DFT results

| crystal | method | volume [Å³ per atom] |
|---|---|---|
| Heusler Ni<sub>2</sub>MnGe | PET-OMat-S (machine-learned potential) | 12.1 |